Calculated properties

[DFT-PBEsol] cassiterite (SnO2), (001) facet, 8.0-Å-thick slab: ionization potential = 6.5 eV; vs measured: SnO2 (P42/mnm): ionisation energy = 7.9 eV (valence band maximum relative to vacuum)
[MACE-MPA-0 (machine-learned potential)] monoclinic LiNCO [Cm]: volume per atom = 12 Å³ per atom
[DFT-PBEsol] Nb2CN [P-3m1], (10-10) surface, 5.2 Å film: average nearest-neighbor distance = 2.116 angstrom, film thickness (nucleus to nucleus) = 3.797 angstrom, minimum interatomic distance = 2.091 angstrom
[HSE06@PBE] rhombohedral ordered Mg0.5Zn0.5SiO3 [R3], neutral Zn-on-Mg antisite, 40-atom supercell: calculated largest spacing between adjacent energy levels near the Fermi level = 6.470 eV, calculated occupied-unoccupied gap = 6.470 eV